| crystal | case | functional | remark | energy relative to AbC AbA stacking [meV per unit cell] |
|---|---|---|---|---|
| parallel bilayer of H-WTe2 on HfS2 in AbC BcB stacking | sites labeled bottom to top, uppercase for anions and lowercase for cations, strained to the same lattice parameter | HSE06-D3(BJ) on r²SCAN+rVV10 geometries | not checked against measurements; rough, as the gap is nearly or fully closed; sensitive to the layer spacing, which this method didn't relax | 14.29 |